When Al diffusion by exchange with a vacancy in NbSi2 (P6222, no. 180) (replacing silicon, with a silicon-site vacancy as its partner) is calculated with PBEsol on r2SCAN geometries (remark: the same calculation in r2SCAN missed its lab check), the extrinsic diffusion activation energy (fixed vacancy concentration) is 0.82 eV. When an added carbon atom in amorphous W4N (in one cell, at the highest saddle of the easiest endless path, with nearby atoms W 1.94, W 1.96, W 2.22, W 2.28, W 2.30 Å away, without zero-point energy) is calculated with r²SCAN (remark: not checked against measurements; a cell of the glass isn't fully settled; the settled glass's own saddles weren't calculated, which makes the barrier unsure; for H in metallic glasses such barriers are mostly above the measured ones; a learned potential made the glass), the solution energy plus diffusion barrier per atom, from diamond is 1.79 eV. We ran r2SCAN+rVV10 on Hf0.5Zr0.5O2:(Al,F) in the polar Pca2₁ phase, 6.25% cation-site Al and 3.12% anion-site F (zero external stress, single Hf15Zr15Al2O62F2 SQS cell, concerted ferroelectric switching by O migration across the cation layers via Pbcm) and found that its saddle-point volume per cation site is 32.45 Å^3 and its calculated VBM–CBM gap (at the transition state) is 4.7 eV. When interstitial H near the interface of pseudomorphic In0.5Ga0.5As on InP(001) (8.9 Å into the In0.5Ga0.5As from interface 1, bonded to 1 As at charge +1, bonded to 1 Ga at charge -1, Fermi level at the VBM of In0.5Ga0.5As, against H2 molecules) is calculated with HISS (remark: one site in one model; not checked against measurements), the ΔEf, charge state +1 is 0.44 eV, the ΔEf, charge state 0 is 1.71 eV and the ΔEf, charge state -1 is 2.35 eV.